First-principles data

formula & space group & method & result \\
\hline
orthorhombic Sc$_5$Pd$_6$Zn & Immm & r²SCAN & volume per atom 17.2 Å3/atom \\
Hf6InSn & Pm-3 & r²SCAN & bulk modulus K 114 GPa \\